PBEsol ΔSCF on r²SCAN+rVV10 geometries gives a C atom (in C4H4S; bonded to H and 2 C, and to Mo of the surface; C-C 1.43 to 1.44 Å, C-surface Mo 2.25 Å) of reacted thiophene (rearranged) on adsorbate-free Mo (110) facet (adsorbed at an areal density of 0.89/nm²) (remark: its lab check passed, but had no case like this; other products may be lower) a C 1s core-electron binding energy (CEBE) from EF on a scale anchored to one measured line of 284.37 eV. PBEsol on HSE06 geometries predicts that the point defect Rhᵢ in diamond cubic silicon in #227 (charge 0, spin 1/2, about C2v symmetry, nucleus: Rh with 10 Si at 2.41 to 2.89 Å, part of the defect and with the most spin) (remark: transition-metal guests' couplings missed their lab check; not a gapped ground state in this method; sensitive to the k-mesh; the orbital term is left out, and may be large) has an isotropic ¹⁰³Rh hyperfine coupling a of 11.3 MHz and an axial ¹⁰³Rh hyperfine coupling b (A∥ = a + 2b) of 6.06 MHz. B2GP-PLYP-D3(BJ)//ωB97X-D3(BJ) gives gaseous Si2H5(NiPr2) (name: (diisopropylamino)disilane) a VIE of 7.76 eV and an adiabatic ionization potential of 7.45 eV. LAK on r²SCAN geometries predicts that an O atom (bonded to 2 Ga and 1 Zn; 3.17 Å from the defect) (the higher in coupling of 2 such) at an O vacancy (charge +2; the missing O was bonded to 1 In and 2 Ga; nearest metals In at 2.3 Å, Ga at 2.5 Å, Zn at 2.9 Å, Ga at 3.1 Å and Ga at 3.5 Å) in amorphous InGaZnO4 of low density (5.53 g/cm³) (remark: such values missed their lab check; a learned potential made the glass) has an oxygen-17 quadrupolar coupling C_Q of 5.22 MHz. r²SCAN+rVV10 gives a cluster of 4 Mo atoms on the bare TiN(100) surface (unreacted on the surface) (remark: this method missed its lab check) an energy of the heaped or upright form less the flat-lying form of 2.38 eV. r²SCAN-D4//ωB97X-D3(BJ) predicts that the gas-phase dissociative ionization e⁻ + SnHEt → SnH⁺ + C2H5 + 2 e⁻ (remark: not checked against measurements) has a 0 K thermochemical limit for the reaction of 9.36 eV. PBEsol on r²SCAN+rVV10 geometries gives a free-standing (011) film of 5 cation layers cut from polar orthorhombic (Pca21) ZrO2 (polar axis c, bare) (remark: not checked against measurements; it may have no barrier to the lower form; only metastable) a difference in vacuum energy level, positively poled face minus negatively poled face of -1.20 eV. r²SCAN predicts that Y on Al's site next to a vacancy of Al in wurtzite AlN in P63mc (net spin 1 μB at charge -2 and 0 μB at charge -3, in a metastable form at charge -3) (remark: this method missed its lab check) has a charge-state transition level (2-/3-) referenced to the VBM of 2.42 eV and a charge-state transition level (2-/3-) under the CBM of 2.48 eV. HSE06 predicts that C_N–V_N in sinoite (disilicon dinitride oxide) (charge -1, spin 1/2, about C1 symmetry, nucleus: Si with 1 O at 1.66 Å, 1 N at 1.75 Å and 1 C at 1.76 Å, 2.99 Å from the atom with the most spin) (remark: the isotropic part lacks core polarization) has a Si-29 contact hyperfine constant of -259 MHz and an A_dip(²⁹Si) (A∥ = A_iso + 2A_dip) of -17.1 MHz. transition-state theory on r²SCAN+rVV10 gives the reaction O-H* + Ru(acac)3 → O-Ru(acac)2* + Hacac (Ru(acac)3 = tris(acetylacetonato)ruthenium) at a full inhibitor layer of acetic acid (bound by AcOH + OH* → C2H3O2* + H2O; 3.4 per nm²), less one molecule per cell, on amorphous SiO₂ with 4.1 OH/nm² (at a gas pressure of 10 Pa, in a 1.45 nm² simulation cell) (remark: not checked against measurements; crowded by its periodic images; from a constrained structure, not a true saddle; one patch of a glass that a learned potential made; the slab has a lower form; the top may be a constrained point on the way into the layer; with estimated vibrations) an Arrhenius parameter Ea for the rate constant from the adsorbed state at 250 °C of 1.74 eV, a log10 of the attempt frequency for reaction from the adsorbed state in s⁻¹ at 250 °C of 10.5 and a log10 of the forward rate constant from the adsorbed state (s⁻¹) at 250 °C of -6.3. GGA-PBEsol predicts that HfO₂ (Pca2₁) (film orientation (111), biaxial strain -3%, switching mode uniform, path via tetragonal) (remark: not checked against measurements; the tetragonal structure is distorted) has a ferroelectric switching barrier of 43.7 meV per formula unit and a c-axis spontaneous polarization, half the polarization change on switching of 60.0 μC cm⁻². PBEsol ΔSCF on r²SCAN+rVV10 geometries predicts that a Si atom (in Cl5Si2; bonded to 2 Cl and Si, and to 3 Cu of the surface) of reacted Si2Cl6 (split into Cl5Si2 (on Cu) and Cl (on Cu)) on adsorbate-free Cu (111) facet (adsorbed at an areal density of 1.14/nm²) (remark: not checked against measurements; other products may be lower) has a Si 2p3/2 core-level shift relative to Si bonded to 3 Cl and one Si in gas-phase Si₂Cl₆ after adding the work function of the adsorbate-free surface of -3.15 eV. r²SCAN predicts that an O atom (bonded to 4 Zn; 3.01 Å from the defect) at an O vacancy (charge 0; the missing O was bonded to 2 Ga and 1 Zn; nearest metals Zn at 1.6 Å, Ga at 1.6 Å, Ga at 2.7 Å, Zn at 3.7 Å and Ga at 3.7 Å) in amorphous Ga-Zn-O with Ga:Zn = 1:1 (remark: not checked against measurements; a learned potential made the glass; with the core hole its sign may differ) has an initial-state O 1s binding energy relative to the average for oxygen in the defect-free film of -0.12 eV and an initial-state O 1s core-level binding energy shift relative to the same atom in the defect-free structure of 0.07 eV. r²SCAN ΔSCF on r²SCAN+rVV10 geometries predicts that an N atom (bonded to 2 C and Si) of intact adsorbed SiMe2(NMe2)2 on pristine C54 TiSi₂(001) (adsorbed at an areal density of 0.64/nm²) (remark: not checked against measurements; the thin slab distorts; the surface is metastable, as it has a lower form; the hole is probably overscreened in this small cell) has a N 1s CLS (reference: N bonded to 2 C and Si in gaseous BDMADMS, adsorbate-free surface WF added) of -0.33 eV and a final-state (screening) part of the N 1s shift (relative to N bonded to 2 C and Si in gaseous SiMe2(NMe2)2, after adding the adsorbate-free surface's work function) of -1.81 eV. harmonic transition-state theory on rev-vdW-DF2 predicts that cyclo[CCH(O)CHCHCHCH]* → CHCHCHCHCCHO* on Ir(211) (remark: this method missed its lab check on barriers) has a log10(kf/s⁻¹) at 200 °C of 8.1, a log10(kf/s⁻¹) at 300 °C of 9.2, a log10(kf/s⁻¹) at 400 °C of 9.9 and a log10 kb(300 °C) in s⁻¹, backward reaction of -0.2. RPBE//rev-vdW-DF2 predicts that the conversion of adsorbed IrCl(CO)₃ and adsorbed AlI₃ into adsorbed Ir(CO)₃ and adsorbed AlClI₃ on Al/Ir-terminated IrAl(110) (remark: the barrier may be far too high, as the path may not begin at the reactant's lowest pose; only an estimate, as no saddle converged) has an E_act vs. separately adsorbed reactants of 0.83 eV.